* Ru(0001), with a quarter layer of O in hcp hollows (2×2), surface Ru atom (bonded to 9 Ru, and to N of the adsorbate; 1.1 Å below the adsorbate-free surface's top heavy atom; one of 2 alike) beside intact adsorbed Hf(NMe2)4, coverage 0.99 per nm²: r2SCAN ΔSCF on r2SCAN+rVV10 geometries (remark: its lab check passed, but had no case like this) Ru 3d5/2 binding energy (referenced to the Fermi level, calibrated to one measured line) 279.67 eV, XPS chemical shift of Ru 3d5/2 from the substrate component -0.33 eV, Ru 3d5/2 core-level shift excluding final-state screening, relative to the same line of the substrate -0.27 eV, core-hole screening contribution to the Ru 3d5/2 BE shift relative to the substrate signal -0.06 eV
* bare RuAl(110), surface Ru atom (bonded to 6 Al and 4 Ru, and to C and O of the adsorbate; 0.1 Å above the adsorbate-free surface's top heavy atom; one of 2 alike) beside intact adsorbed Co(CO)3(NO), coverage 1.00 per nm²: PBEsol ΔSCF on r2SCAN+rVV10 geometries (remark: its lab check passed, but had no case like this; its calibration, in a metal, may not carry over; at best metastable, as a reacted form is lower) Ru 3d5/2 binding energy (referenced to the Fermi level, calibrated to one measured line) 278.86 eV